compound, symmetry, functional, result, observed
C6H2N3O7Tl, P21/c, r2SCAN+rVV10 shifted to the HSE06 gap, RI at 589 nm (vibration direction 13° from a) 1.78; index of refraction at 589 nm for light polarized 10° from the c-axis 2.43; index of refraction along b at a wavelength of 589 nm 2.49, -
Rb2Al2P2S9, Pmn21, r2SCAN+rVV10 shifted to the HSE06 gap, index of refraction along a at a wavelength of 589 nm 2.07; index of refraction along b at a wavelength of 589 nm 2.13; refractive index along the c axis at 589 nm 2.13, -
Rb2SiCl5F, I4mm, r2SCAN+rVV10 shifted to the HSE06 gap, ordinary index n_o at 589 nm (E ⊥ c) 1.69; refractive index along the c axis at 589 nm 1.66, -
In2Sn3F8, C2/c, r2SCAN+rVV10 shifted to the HSE06 gap, index of refraction along b at a wavelength of 589 nm 1.86; RI at 589 nm (vibration direction 26° from a) 1.92; index of refraction at 589 nm for light polarized 12° from the c-axis 2.05, -
Mg2SiO4, Cmc21, r2SCAN shifted to the HSE06 gap, index of refraction along a at a wavelength of 589 nm 1.74; index of refraction along b at a wavelength of 589 nm 1.73; refractive index along the c axis at 589 nm 1.72, "Mg2SiO4 (forsterite): refractive index 1.67 (at 589 nm, single value for birefringent crystal); Mg2SiO4 (olivine): refractive index 1.651 (at 589 nm, mean index)"
CdMnSnCl6, P-31c, r2SCAN+U+rVV10 shifted to the HSE06 gap, ordinary index n_o at 589 nm (E ⊥ c) 2.07; refractive index along the c axis at 589 nm 2.06, -
C24H48N2O2, P-1, r2SCAN+rVV10 shifted to the HSE06 gap, RI at 589 nm (vibration direction 55° from a) 1.60; RI at 589 nm (vibration direction 39° from a) 1.61; index of refraction at 589 nm for light polarized 25° from the c-axis 1.62, -
NaLi6SbO6, R-3m, r2SCAN shifted to the HSE06 gap, ordinary index n_o at 589 nm (E ⊥ c) 1.72; refractive index along the c axis at 589 nm 1.71, -